Computed values

compound	symmetry	case	functional	remark	result
monoclinic hafnium oxide	#14	oxygen vacancy defect paired with a titanium dopant on a hafnium site, charge -1, spin 1/2, on the O site with 3 Hf at a mean 2.08 Å, about C1 symmetry, nucleus: O with 2 Hf at 2.02 to 2.03 Å and 1 Ti at 2.06 Å, 2.06 Å from the atom with the most spin	PBEsol on HSE06 geometries	-	a_iso(¹⁷O) 4.07 MHz; electron–nuclear dipolar coupling constant T for ¹⁷O (A∥ = A_iso + 2T) -1.30 MHz; e²qQ/h for ¹⁷O 0.49 MHz; net spin within the atom's Voronoi cell 0.008 electrons
alpha-quartz silica	-	gold dopant on a silicon site, charge -2, spin 1/2, about C1 symmetry, nucleus: O with 1 Si at 1.56 Å and 1 Au at 2.22 Å, 2.22 Å from the atom with the most spin	r2SCAN on HSE06 geometries	in a test radical the isotropic part was over 25% off the all-electron value	a_iso(¹⁷O) -89.9 MHz; electron–nuclear dipolar coupling constant T for ¹⁷O (A∥ = A_iso + 2T) -27.1 MHz
wurtzite zinc oxide	#186	nitrogen dopant on an oxygen site, charge 0, spin 1/2, about Cs symmetry, nucleus: O with 4 Zn at 1.97 to 1.99 Å, 3.16 Å from the atom with the most spin, mean of 2 alike	r2SCAN on HSE06 geometries	its structure isn't quite that of the measured centre; in a test radical the isotropic part was over 25% off the all-electron value	a_iso(¹⁷O) -8.02 MHz; electron–nuclear dipolar coupling constant T for ¹⁷O (A∥ = A_iso + 2T) -5.53 MHz
theta-alumina	-	oxygen–aluminum divacancy, charge +2, spin 3/2, on the Al site with 4 O at a mean 1.77 Å and the O site with 3 Al at a mean 1.83 Å, about Cs symmetry, nucleus: O with 3 Al at 1.80 to 1.94 Å, 2.98 Å from the atom with the most spin, mean of 2 alike	DD-PBE0 on HSE06 geometries	the ground state is unsure	a_iso(¹⁷O) -16.3 MHz; electron–nuclear dipolar coupling constant T for ¹⁷O (A∥ = A_iso + 2T) -28.4 MHz; e²qQ/h for ¹⁷O -7.64 MHz; net spin within the atom's Voronoi cell 0.519 electrons